{"compound": "diamond cubic Si", "space_group": "Fd-3m", "system": "vacancy of Si next to a vacancy of Si, net spin 1 μB at charge +1 and 0 μB at charge 0", "method": "HISS", "remark": "may be a broken-symmetry spin state; other motions may carry the capture; such barriers missed their lab check, and real ones can be far lower", "non-radiative electron-capture barrier by Marcus theory, starting from charge state +1 [eV]": 1.53}
{"compound": "monoclinic HfO2", "system": "copper on the hafnium site, spin state with total moment 1 μB for defect charge -2 and 0 μB for defect charge -3", "method": "r²SCAN", "remark": "the host also self-traps holes; such barriers missed their lab check, and real ones can be far lower", "Marcus activation energy for hole capture by the defect in charge state -3 [eV]": 1.58}